Task: estimate the HISS+SOC result for Ga5AgSc3 (P-62m, no. 189).
Answer: volume 18 Å³/atom

Task: estimate the AM05 result for Mg2CaN2O8 (P-3, no. 147).
Answer: volume 12 Å³/atom

Task: estimate the DFT-r2SCAN result for Zn3Cd2S3Se2 (R3m, no. 160).
Answer: formation energy -0.8 eV/atom

Q: What does DFT-HSE06 give for NiCoGeSi3 (R3m, no. 160)?
A: The lowest optical phonon at the zone centre (negative if imaginary) is 101.1 cm⁻¹.

Task: estimate the DFT-PBEsol result for Pb2SrSe3 (P-3m1, no. 164).
Answer: calculated band gap 0.9 eV

Q: What does r2SCAN+D3(BJ) give for chalcopyrite CuBSe2 (biaxially strained by +1.5% in the (001) plane)?
A: The volume is 17 Å³/atom.

Task: estimate the DFT-r2SCAN result for Ba2Zn4Al2SiGe (Amm2) (-2.25% uniaxial strain along [001]).
Answer: longest distance from Ge to its first shell of neighbours 2.693 Å and mean transverse strain 0.752 %

Q: What does BLYP give for Hf3Ti2In (Cmmm) (at 6 GPa)?
A: The density of states within about 0.2 eV of the Fermi level is 1.240 states/eV per atom.

Q: What does DFT-PBEsol give for Rb2Li2SnO4 (C2/m)?
A: The calculated band gap is 2.6 eV.

Q: What does PET-MAD-S 1.6 (machine-learned potential) give for Sr4S2BrCl3 (Cm, no. 8)?
A: The formation energy is -2.6 eV/atom.

Task: estimate the TASK result for ZnCdMg2Te4 (Pmm2, no. 25) ([010]–[100] shear strain: +3.38%).
Answer: calculated smallest direct gap 2.870 eV

Q: What does r2SCAN+D3(BJ) give for C2F4 (P21/c) (at 1 GPa) (remark: without LO-TO splitting)?
A: The highest zone-center phonon is 1915 cm-1.

Q: What does PET-OMAD-S+D3(BJ) (machine-learned potential) give for ZnLiAsO4 (I-4, no. 82)?
A: The bulk modulus is 59 GPa.

Q: What does evGW0@r2SCAN give for ordered In0.75Al0.25Sb (Pm, no. 6)?
A: The calculated band gap is 0.8 eV.

Q: What does rVV10 give for ordered HgTe0.75Se0.25 (Pm, no. 6)?
A: The volume is 33 Å³/atom.

Task: estimate the DFT-PBEsol result for RhFe2Mo (I4/mmm, no. 139).
Answer: volume 12 Å³/atom

Q: What does DFT-PBEsol give for Nb6GePt (Pm-3, no. 200)?
A: The volume is 17 Å³/atom.

Q: What does PET-OMAD-S (machine-learned potential) give for PbBeS2 (C2/m, no. 12)?
A: The formation energy is -0.5 eV/atom.

Task: estimate the DFT-r2SCAN result for AgY2Mg (P4/mmm, no. 123) (remark: without LO-TO splitting).
Answer: highest zone-center phonon 226 cm-1

Task: estimate the CHGNet 0.3.0 (machine-learned potential) result for In4N2PSb (P3m1, no. 156) (biaxially strained by -3% in the (0001) plane) (remark: doubtful: it relaxed to a cell whose proportions differ from the given one's by over 8%).
Answer: volume 21 Å³/atom

Q: What does DFT-r2SCAN give for Sc6Mg2C (Fm-3m, no. 225) (remark: without LO-TO splitting)?
A: The highest zone-center phonon is 466 cm-1.

Task: estimate the r2SCAN+D3(BJ) result for TiHf2Se6 (P-3m1, no. 164).
Answer: formation energy -1.5 eV/atom

Task: estimate the DFT-PBEsol result for Ga4CaP4S (R3m, no. 160) (remark: without LO-TO splitting).
Answer: highest zone-center phonon 382 cm-1

Q: What does DFT-r2SCAN give for Ta2BaP2 (I4/mmm, no. 139)?
A: The density of states within about 0.2 eV of the Fermi level is 0.403 states/eV per atom, the Drude plasma energy (mean over directions) is 4.022 eV, the Drude plasma energy (in the basal plane) is 4.542 eV, the Drude plasma energy (along c) is 2.697 eV, the resistivity times mean free path, ρλ (mean over directions) is 18.70 10⁻¹⁶ Ω m² and the resistivity times mean free path, ρλ (in the basal plane) is 15.55 10⁻¹⁶ Ω m².